Calculations on a freestanding sheet of SrHfTe6 in #38 (2 layers thick) with PBE+D3(BJ) yield a cleavage energy of 0.52 J/m². Calculations on a freestanding sheet of Cu2WP2Cl2 in #42 (1L) with r2SCAN+D3(BJ) yield a cleavage energy of 0.36 J/m².